Calculations on substitutional magnesium on the lithium site in Li2LaAlO4 in I-42m (on 1 of 8 sublattice sites) with HSE06 hybrid DFT yield a substitution energy of 2.64 eV. Calculations on a (11-20)-oriented Pb2CdSnTe4 surface in R3m (film thickness 8.9 Å) with DFT (PBEsol) yield an ionization energy of 4.65 eV. With HSE06 hybrid DFT, we obtain for the neutral gallium self-interstitial in SrCa2Zn2Ga2 in R-3m (28-atom host supercell) a density of states within about 0.4 eV of the Fermi level of 0.292 states/eV per atom. Calculations on a (11-20)-oriented Mg2B surface in P-3m1 (film thickness 7.8 Å) with r2SCAN meta-GGA (remark: doubtful) yield a density of states within about 0.2 eV of the Fermi level of 0.336 states/eV per atom. With PET-OMAD-S (machine-learned potential), we obtain for Pd7InSb2As2 in C2/m an energy of formation of -0.38 eV/atom. With HSE06 hybrid DFT, we obtain for a neutral chromium vacancy in Cr3N in P312 (24-atom host supercell) a density of states within about 0.4 eV of the Fermi level of 0.610 states/eV per atom. With HSE06 hybrid DFT, we obtain for a neutral indium vacancy (site 3 of 4) in In4S3Se3 in Cm (30-atom supercell, elemental reference states) a defect formation energy of 4.34 eV. Calculations on BeZnS2 in Pmn21 with PET-MAD-S 1.6 (machine-learned potential) yield an energy of formation of -1.13 eV/atom. With TM, we obtain for a (100)-oriented RbKPtTe2 surface in Imm2 (film thickness 10.0 Å) (remark: doubtful: it includes the strain energy of another functional's geometry) a surface energy of 0.76 J/m2. With r2SCAN meta-GGA, we obtain for Ni substituting for Au (site 2 of 2) in Au3Cu in Pmmn (1 in 24) a density of states within about 0.4 eV of the Fermi level of 0.319 states/eV per atom. With PET-OMat-S (machine-learned potential), we obtain for Ti2WC2 in R3m a bulk modulus of 227 GPa. With r2SCAN meta-GGA, we obtain for BaAgAl2 in C2/m a density of states within about 0.4 eV of the Fermi level of 0.648 states/eV per atom. With HSE06 hybrid DFT, we obtain for a (10-10)-oriented CaCu2Al surface in P63/mmc (film thickness 3.6 Å) a computed band gap of 0.00 eV. Calculations on substitutional titanium on the manganese site in MnGaGe in P4/nmm (on 1 of 8 sublattice sites) with DFT (PBEsol) yield a lattice constant a of 3.889 Å, a lattice constant c of 5.870 Å, a mean distance from the doped site to its 12 nearest neighbours of 2.670 Å and a change in volume per atom of 2.663 %. Calculations on a neutral Y interstitial in Y5ZrSb6 in C2/m (36-atom cell) with r2SCAN meta-GGA yield a density of states within about 0.4 eV of the Fermi level of 0.406 states/eV per atom. With DFT-LDA, we obtain for a neutral Zr vacancy in Y3Zr2N4 in P-3m1 (36-atom cell, from the pure elements) (remark: doubtful: it includes the strain energy of another functional's geometry) a defect formation energy of 5.63 eV. With SevenNet-l3i5 (machine-learned potential), we obtain for substitutional bromine on the selenium site (site 3 of 4) in MgPb2Se3 in P-3m1 (on 1 of 18 sublattice sites) a substitution energy of -0.40 eV. Calculations on a (100)-oriented RbAgO2 surface in Cmcm (film thickness 9.3 Å) with DFT (PBEsol) yield an ionization energy of 3.84 eV. With DFT-LDA, we obtain for a (10-10) film of La2Pd6Al (about 10 Å thick (on the ordered crystal's own axes), with Lu for the outermost La) a computed band gap of 0.00 eV. Calculations on a (11-20)-oriented CoPdNi2 surface in R3m (film thickness 3.8 Å) with DFT (PBEsol) yield a work function of 4.68 eV. Calculations on Ni4Zn in I4/m with optPBE-vdW (remark: doubtful: it includes the strain energy of another functional's geometry) yield an energy of formation of -0.08 eV/atom. With PBEsol+DMFT, we obtain for a neutral platinum vacancy in ScRhPtZn in F-43m (32-atom host supercell) a largest lasting moment of a d shell in the paramagnet of 0.065 μB and a largest instantaneous moment of a d shell of 1.125 μB. Calculations on BaSr2LaRuZnO8 in Amm2 with SevenNet-0 (machine-learned potential) yield a volume of 14.8 Å³/atom. With r2SCAN meta-GGA, we obtain for the (110) surface of FePt4Pd in P4/mmm (7.7 Å film) (remark: doubtful: it includes the strain energy of another functional's geometry) a surface energy of 2.01 J/m2.